Computed values

Compound & Functional & E$_v$(SrF$_2$) - E$_v$(AlAs) [eV] & E$_c$(SrF$_2$) - E$_c$(AlAs) [eV] \\
\hline
Fm-3m SrF2(110) on F-43m AlAs(110) & r2SCAN+rVV10 with HSE06 band edges & -6.16 & 0.927 \\